Simulation summary

| Formula | System | Method | Remark | Core-level C 1s binding-energy shift (relative to C bonded to 2 H, C and Ga in gaseous GaEt3) [eV] |
|---|---|---|---|---|
| amorphous SiO$_2$ surface with OH at an areal density of 4.1 nm⁻² | C atom (in C2H5Ga; bonded to 2 H, C and Ga) of the adsorbed product of the step O-H* + O-GaEt2* → (O)2GaEt* + C2H6 (earlier: GaEt3 binds at O-H and loses Et as C2H6), coverage 0.69 per nm² | HSE06 ΔSCF on r2SCAN+rVV10 geometries | not checked against measurements; one small patch, and a learned potential made the glass; the surface is metastable, as it has a lower form; the product may have lower forms | 1.02 |